Simulation summary

Within RPBE on r2SCAN+rVV10 geometries, a zero-bias junction of FE HfO₂(001) (Pca2_1) with Ti-terminated TiN(111) on both sides (8 cation planes thick, rock-salt TiN strained to fit the film, abrupt single-domain model, polarization counted from cubic fluorite, with 1/2 O added for each outermost cation at its top interface, polarized away from the top interface) (remark: the same calculation in HSE06 missed its lab check) is found to have an electron barrier Φe at the interface with negative bound polarization charge of 0.93 eV, a Schottky barrier for electrons ΦBn (P toward the contact) of 1.25 eV, a p-type Schottky barrier with polarisation pointing away from the interface of 3.66 eV and a hole barrier height for polarization directed toward the interface of 3.33 eV. a polar Pca2_1 Hf₀.₅Zr₀.₅O₂(001) slab between two RuAl(110) electrodes held at the same potential (N = 8 cation planes, ordered alloy, CsCl-type RuAl electrodes strained to the film, abrupt, single domain, P zero in cubic fluorite, 1/2 extra N per outermost cation at the top interface, P pointing toward the bottom interface) was studied in LDA on r2SCAN+rVV10 geometries (remark: the same calculation in HSE06 missed its lab check), where its electron barrier Φe at the interface with negative bound polarization charge equals 1.46 eV, its Schottky barrier for electrons ΦBn (P toward the contact) equals 1.38 eV, its p-type Schottky barrier with polarisation pointing away from the interface equals 2.54 eV and its hole barrier height for polarization directed toward the interface equals 2.62 eV. a wurtzite-phase Ga₀.₆₇Sc₀.₃₃N(0001) film with top and bottom CoAl(110) electrodes shorted together (8 cation monolayers, alloy ordered with zigzag chains of the minor cation, misfit taken up by straining the CsCl-type CoAl, atomically abrupt interfaces, no domain walls) was studied in PBEsol with a finer k-mesh on r2SCAN+rVV10 geometries (remark: the same calculation in HSE06 missed its lab check; the electrode is strained by up to 6.6%), where its electron barrier Φe at the interface with negative bound polarization charge equals 1.01 eV, its Schottky barrier for electrons ΦBn (P toward the contact) equals 1.66 eV, its p-type Schottky barrier with polarisation pointing away from the interface equals 2.04 eV and its hole barrier height for polarization directed toward the interface equals 1.39 eV. Within RPBE on r2SCAN+rVV10 geometries, a Rh(110)/m-Hf₀.₅Zr₀.₅O₂(001) (P21/c)/Rh(110) capacitor under short-circuit boundary conditions (8 cation planes thick, ordered alloy, clamped to the polar phase's lattice, twofold axis a along the polar phase's long axis, fcc Rh strained to fit the film, abrupt single-domain model) (remark: the same calculation in HSE06 missed its lab check) is found to have a (φn,top + φn,bottom)/2 of 1.31 eV and a hole injection barrier averaged over the top and bottom electrodes of 2.60 eV. a wurtzite Zn₀.₆₇Mg₀.₃₃O(0001) thin-film capacitor with its top and bottom Cu(111) electrodes shorted together (8 cation monolayers, chemically ordered with zigzag rows of the minor cation, single-domain state, abrupt contacts to fcc Cu strained onto the film) was studied in PBEsol on r2SCAN+rVV10 geometries (remark: the same calculation in HSE06 missed its lab check; a band edge is near the Fermi level in r2SCAN+rVV10, so carriers may spill into the film), where its electron barrier Φe at the interface with negative bound polarization charge equals -0.08 eV, its Schottky barrier for electrons ΦBn (P toward the contact) equals 0.20 eV, its p-type Schottky barrier with polarisation pointing away from the interface equals 1.70 eV and its hole barrier height for polarization directed toward the interface equals 1.41 eV. Within HSE06 band edges on the r2SCAN+rVV10 line-up, a short-circuited Zr(0001)/wurtzite ZnO(0001)/Zr(0001) capacitor (film of 8 cation planes, hcp Zr strained in-plane to the film, one polarization domain) (remark: this method missed its lab check; an interface reacted; sensitive to the k-mesh; a band edge is near the Fermi level in r2SCAN+rVV10, so carriers may spill into the film) is found to have an electron barrier Φe at the interface with negative bound polarization charge of 0.26 eV, a Schottky barrier for electrons ΦBn (P toward the contact) of 0.17 eV, a p-type Schottky barrier with polarisation pointing away from the interface of 2.29 eV and a hole barrier height for polarization directed toward the interface of 2.38 eV. a ferroelectric o-phase (Pca21) ZrO₂ (001) layer between two grounded W (110) contacts (8 cation planes thick, bcc W strained to fit the film, abrupt single-domain model, polarization counted from cubic fluorite, with 1/2 F added for each outermost cation at its top interface, polarized toward the top interface) was studied in RPBE on r2SCAN+rVV10 geometries (remark: the same calculation in HSE06 missed its lab check), where its electron barrier Φe at the interface with negative bound polarization charge equals 1.37 eV, its Schottky barrier for electrons ΦBn (P toward the contact) equals 1.54 eV, its p-type Schottky barrier with polarisation pointing away from the interface equals 2.57 eV and its hole barrier height for polarization directed toward the interface equals 2.40 eV. Within HSE06 band edges on the r2SCAN+rVV10 line-up, a shorted capacitor of tetragonal (P4mm) KNbO3 (001) between Ag(001) electrodes (17 cation planes thick, ending in NbO2, fcc Ag strained to fit the film, started as one domain, polarity named as it started) (remark: this method missed its lab check; the film split into two opposed domains, so its polarization and field are only means; sensitive to the k-mesh; carriers spilled into the film in r2SCAN+rVV10, so barriers and fields reflect a pinned band edge, not the interface; rough, as the potential in the film isn't linear) is found to have an electron barrier Φe at the interface with negative bound polarization charge of -0.25 eV, a Schottky barrier for electrons ΦBn (P toward the contact) of -0.20 eV, a p-type Schottky barrier with polarisation pointing away from the interface of 3.12 eV and a hole barrier height for polarization directed toward the interface of 3.07 eV. Within LDA on r2SCAN+rVV10 geometries, a shorted capacitor of polar (Pca21) Hf0.5Zr0.5O2 (001) between O-ended RuO2(100) electrodes (8 cation planes thick, ordered alloy, rutile RuO2 strained to fit the film, abrupt single-domain model, polarization counted from cubic fluorite, with 1/2 O removed for each outermost cation at its top interface, polarized away from the top interface) (remark: the same calculation in HSE06 missed its lab check; sensitive to spin) is found to have an electron barrier Φe at the interface with negative bound polarization charge of 1.79 eV, a Schottky barrier for electrons ΦBn (P toward the contact) of 1.42 eV, a p-type Schottky barrier with polarisation pointing away from the interface of 2.19 eV and a hole barrier height for polarization directed toward the interface of 2.55 eV. Within HSE06 band edges on the r2SCAN+rVV10 line-up, ferroelectric orthorhombic (Pca2_1) ZrO₂(111) sandwiched between short-circuited Cr(111) electrodes (6 cation layers thick, bcc Cr strained to match the film, single domain with abrupt interfaces, polarization relative to cubic fluorite) (remark: this method missed its lab check; the electrode is strained by up to 6.5%; an electrode reconstructed; sensitive to spin) is found to have an electron barrier Φe at the interface with negative bound polarization charge of 1.35 eV, a Schottky barrier for electrons ΦBn (P toward the contact) of 1.74 eV, a p-type Schottky barrier with polarisation pointing away from the interface of 4.19 eV and a hole barrier height for polarization directed toward the interface of 3.80 eV. Within RPBE on r2SCAN+rVV10 geometries, ferroelectric orthorhombic (Pca2_1) Hf₀.₅Zr₀.₅O₂(111) sandwiched between short-circuited Pt(111) electrodes (6 cation planes thick, ordered alloy, fcc Pt strained to fit the film, abrupt single-domain model, polarization counted from cubic fluorite, with Ta in place of all the outermost cations and 1/2 O added for each outermost cation at its top interface, polarized away from the top interface) (remark: the same calculation in HSE06 missed its lab check; an electrode reconstructed) is found to have an electron barrier Φe at the interface with negative bound polarization charge of 1.60 eV, a Schottky barrier for electrons ΦBn (P toward the contact) of 2.11 eV, a p-type Schottky barrier with polarisation pointing away from the interface of 2.50 eV and a hole barrier height for polarization directed toward the interface of 1.98 eV. a zero-bias junction of FE Hf₀.₅Zr₀.₅O₂(001) (Pca2_1) with N-terminated TiN(111) on both sides (8 cation planes thick, ordered alloy, rock-salt TiN strained to fit the film, abrupt single-domain model, polarization counted from cubic fluorite, with 1/2 O added and 1/2 H added for each outermost cation at its top interface, polarized toward the top interface) was studied in r2SCAN+rVV10 (remark: the same calculation in HSE06 missed its lab check; an electrode reconstructed), where its electron barrier Φe at the interface with negative bound polarization charge equals 2.13 eV, its Schottky barrier for electrons ΦBn (P toward the contact) equals 2.37 eV, its p-type Schottky barrier with polarisation pointing away from the interface equals 2.48 eV and its hole barrier height for polarization directed toward the interface equals 2.24 eV.